reactant complex of the gas-phase protolysis Pt(CH3)2(cod) + CH3CH2OH → Pt(CH3CH2O)(CH3)(cod) + CH4, singlet; cod: 1,5-cyclooctadiene
functional: ωB97X-D3(BJ)
r(Pt–C) of the scissile bond: 2.06 Å
Mayer bond index of the Pt-C bond that the reaction cleaves: 0.97
r(H–O) of the scissile bond: 0.97 Å
Mayer bond index of the H-O bond that the reaction cleaves: 0.85
d(Pt–O) for the bond formed by the reaction: 3.36 Å
Pt-O Mayer bond order (bond formed by the reaction): 0.07